DFT results

At the DFT (PBE) level, AlBiLa2O6 (space group R-3, No. 148) shows a directional harmonic mean hole mass ⟨1/mh*⟩⁻¹ of 2.019 m0.
At the DFT-LDA level, the (11-20) surface plane of Ga2GeTe (space group R3m, No. 160) (4.2 Å slab) shows a calculated minimum direct band gap of 1.109 eV.
At the DFT (PBEsol) level, the (100) surface plane of AuCeSb2 (space group P4/nmm, No. 129) (6.6 Å slab) (remark: doubtful) shows a N(E) within ~0.2 eV of EF of 1.685 states/eV per atom and a spin polarisation in the vicinity of the Fermi level of 58.96 %.
At the r2SCAN+rVV10 level, Sb8TeSe4S7 (space group Pm, No. 6) (remark: doubtful: it includes the strain energy of another functional's geometry) shows a heat of formation of -0.31 eV per atom.
At the RPBE level, the (110) surface of zinc-blende HgSe (space group F-43m) (11.1 Å film) shows a calculated band gap of 0.40 eV. Experimentally, bulk HgSe (F-43m) has a band gap of 0.0 eV (zero-gap material).
According to DFT-LDA, 15R-SiC has a unit-cell edge length a of 3.058 Å and a unit cell dimension c of 37.52 Å. When it is measured, a = 3.101, c = 38.03 Å (carborundum I (B7)).
At the rev-vdW-DF2 level, the (010) surface plane of GeSiO4 (space group Pmn21, No. 31) (8.7 Å slab) shows an E_vac − E_CBM of 5.44 eV.
According to PET-OMAD-S (machine-learned potential), a neutral Hf vacancy (VHf) (next to 5 C and 1 N) in Hf3C2N (space group I4/mmm, No. 139) (supercell size: 30 atoms, reference: pure elements) has an E_f of 7.26 eV.